Calculated properties

According to ωB97X-D3(BJ), gaseous GaMe2(O2CH)⁺ (doublet, cation of: (formato)dimethylgallium) has an angle between two Ga–O bonds of 67 degrees.